Calculated properties

At the PET-MAD-S 1.6 (machine-learned potential) level, marcasite-type ruthenium diphosphide in #58 shows a bulk modulus B of 135 GPa.